Simulation summary

r2SCAN gives a neutral sulfur-on-tellurium antisite defect in Ge2TeS2 (space group #9) (30-atom cell) an average nearest-neighbor outward relaxation at the defect site of -0.093 Å and a maximum host-atom displacement of 0.285 Å.
r2SCAN gives a neutral vacant strontium site (5-fold site) in Sr5Sn3 (space group #69) (32-atom cell) an average nearest-neighbor outward relaxation at the defect site of 0.076 Å and a maximum host-atom displacement of 0.387 Å.
r2SCAN gives a neutral Cd vacancy (next to 1 S and 3 Se) in Cd3Zn3TeS3Se2 (space group Cm) (36-atom cell) an average nearest-neighbor outward relaxation at the defect site of -0.154 Å and a maximum host-atom displacement of 0.236 Å.
r2SCAN gives a neutral vacant tin site in SnCo3Ge2 (space group #191) (36-atom cell) an average nearest-neighbor outward relaxation at the defect site of -0.078 Å and a maximum host-atom displacement of 0.078 Å.
r2SCAN predicts that a neutral vacant strontium site (next to 2 S and 4 Se) in ordered SrS0.25Se0.75 (space group #13) (32-atom cell) has an average nearest-neighbor outward relaxation at the defect site of 0.093 Å and a maximum host-atom displacement of 0.174 Å.
r2SCAN gives a neutral germanium-on-tin antisite defect in ordered Sn0.25Ge0.375Si0.375 (space group #38) (32-atom cell) an average nearest-neighbor outward relaxation at the defect site of -0.131 Å and a maximum host-atom displacement of 0.137 Å.
r2SCAN predicts that a neutral vacant copper site (site 2 of 4) in AgCu8In3 (space group #8) (36-atom cell) has an average nearest-neighbor outward relaxation at the defect site of -0.021 Å and a maximum host-atom displacement of 0.050 Å.
r2SCAN gives a neutral vacant zirconium site in ZrInSn (space group #63) (36-atom cell) an average nearest-neighbor outward relaxation at the defect site of -0.041 Å and a maximum host-atom displacement of 0.114 Å.
PBEsol predicts that a neutral vacant zinc site (4-fold site) in Ca2Zn6Si3 (space group #157) (33-atom cell) has an average nearest-neighbor outward relaxation at the defect site of -0.158 Å and a maximum host-atom displacement of 0.183 Å.
HSE06 predicts that a neutral O vacancy (site 6 of 6) in RbMnO2 (space group P-1) (24-atom cell) (remark: not the ground state; doubtful: the run may have ended in a false, metastable or unconverged electronic or spin state) has an average nearest-neighbor outward relaxation at the defect site of 0.075 Å and a maximum host-atom displacement of 0.351 Å.
r2SCAN gives a neutral Ge vacancy (site 3 of 4) in Sn7Ge4Si (space group P3m1) (36-atom cell) an average nearest-neighbor outward relaxation at the defect site of -0.377 Å and a maximum host-atom displacement of 0.625 Å.
r2SCAN predicts that a neutral zinc-on-antimony antisite defect in SrZn3Sb3 (space group #148) (28-atom cell) has an average nearest-neighbor outward relaxation at the defect site of 0.240 Å and a maximum host-atom displacement of 0.460 Å.
r2SCAN+D3(BJ) predicts that a neutral vacant antimony site in SbN2Te2 (space group #2) (35-atom cell) has an average nearest-neighbor outward relaxation at the defect site of -0.309 Å and a maximum host-atom displacement of 1.738 Å.
r2SCAN predicts that a neutral vacant tin site in Hf5C3Sn2 (space group #12) (30-atom cell) has an average nearest-neighbor outward relaxation at the defect site of 0.000 Å and a maximum host-atom displacement of 0.051 Å.
r2SCAN gives a neutral selenium-on-platinum antisite defect (6-fold site) in Pt2AgSe3 (space group #164) (36-atom cell) an average nearest-neighbor outward relaxation at the defect site of 0.142 Å and a maximum host-atom displacement of 0.143 Å.
r2SCAN gives a neutral vacant tin site in MgSc2SnN4 (space group #25) (32-atom cell) an average nearest-neighbor outward relaxation at the defect site of 0.199 Å and a maximum host-atom displacement of 0.299 Å.
PBEsol predicts that a neutral chromium-on-palladium antisite defect (site 4 of 5) in CrPd14Te (space group #123) (32-atom cell) has an average nearest-neighbor outward relaxation at the defect site of -0.017 Å and a maximum host-atom displacement of 0.072 Å.
PBEsol gives a neutral vacant tellurium site (site 2 of 3) in Pb3SeTe2 (space group #2) (24-atom cell) an average nearest-neighbor outward relaxation at the defect site of -0.095 Å and a maximum host-atom displacement of 0.127 Å.
r2SCAN predicts that a neutral Ge vacancy (7-fold site) in Ru3Ge7 (space group Im-3m) (40-atom cell) has an average nearest-neighbor outward relaxation at the defect site of 0.020 Å and a maximum host-atom displacement of 0.322 Å.
r2SCAN gives a neutral Sr vacancy in SrZn2GeSi (space group I4mm) (25-atom cell) an average nearest-neighbor outward relaxation at the defect site of -0.040 Å and a maximum host-atom displacement of 0.082 Å.
r2SCAN predicts that a neutral vacant phosphorus site (site 4 of 5) in In6Al2P5Sb3 (space group #6) (32-atom cell) has an average nearest-neighbor outward relaxation at the defect site of -0.168 Å and a maximum host-atom displacement of 0.585 Å.
r2SCAN predicts that a neutral platinum-on-iron antisite defect (site 3 of 3) in Fe14CoPt (space group #221) (32-atom cell) has an average nearest-neighbor outward relaxation at the defect site of 0.056 Å and a maximum host-atom displacement of 0.056 Å.
r2SCAN+D3(BJ) predicts that a neutral vacant sulfur site (site 5 of 7) in TaSn3S7Se (space group #156) (36-atom cell) has an average nearest-neighbor outward relaxation at the defect site of 0.025 Å and a maximum host-atom displacement of 0.695 Å.
r2SCAN predicts that a neutral vacant tellurium site (site 2 of 6) in CdZn2Te3 (space group #156) (36-atom cell) has an average nearest-neighbor outward relaxation at the defect site of -0.026 Å and a maximum host-atom displacement of 1.031 Å.
r2SCAN predicts that a neutral Pt vacancy in PtPd3In4 (space group R-3m) (32-atom cell) has an average nearest-neighbor outward relaxation at the defect site of -0.039 Å and a maximum host-atom displacement of 0.044 Å.
r2SCAN gives a neutral gallium-on-germanium antisite defect in Pt6GaGe (space group #121) (32-atom cell) an average nearest-neighbor outward relaxation at the defect site of -0.001 Å and a maximum host-atom displacement of 0.035 Å.
r2SCAN predicts that a neutral vanadium-on-manganese antisite defect in TaVMn2Ir2Al2 (space group #115) (32-atom cell) has an average nearest-neighbor outward relaxation at the defect site of 0.022 Å and a maximum host-atom displacement of 0.059 Å.
r2SCAN predicts that a neutral Ga vacancy in InGaNAs (space group Pmm2) (32-atom cell) (remark: doubtful: a label or description may not fit the structure that was computed) has an average nearest-neighbor outward relaxation at the defect site of 0.484 Å.
r2SCAN gives a neutral vacant selenium site (3-fold site) in Ga2SSe2 (space group #8) (30-atom cell) an average nearest-neighbor outward relaxation at the defect site of -0.374 Å and a maximum host-atom displacement of 0.610 Å.
r2SCAN gives a neutral vacant barium site (site 2 of 2) in Ba2PtNi (space group #160) (28-atom cell) an average nearest-neighbor outward relaxation at the defect site of 0.023 Å and a maximum host-atom displacement of 0.088 Å.
r2SCAN gives a neutral Cu-on-Pd antisite in Pd2CuIn4 (space group R-3m) (28-atom cell) an average nearest-neighbor outward relaxation at the defect site of -0.033 Å and a maximum host-atom displacement of 0.059 Å.
r2SCAN predicts that a neutral Y vacancy in Y2GaSi2 (space group P4/mbm) (30-atom cell) has an average nearest-neighbor outward relaxation at the defect site of -0.038 Å and a maximum host-atom displacement of 0.080 Å.